First-principles data

* rhombohedral Ga₃In₂PSb₄ (11-20) (R3m), slab thickness = 4.3 Å: HSE12s+SOC calculated band gap 1.69 eV
* Zr2TaGe6 (C222), (001) surface, 20.8 Å film: HSE06 calculated band gap 0.00 eV
* monoclinic K₂MoO₂S₂ (potassium dioxodithiomolybdate) (C2/c), (001) facet, slab thickness = 4.1 Å: HSEsol+SOC calculated band gap 3.56 eV
* tetragonal Al₃N₄Ti (100) (I4/mmm), slab thickness = 4.1 Å: r2SCAN calculated band gap 0.00 eV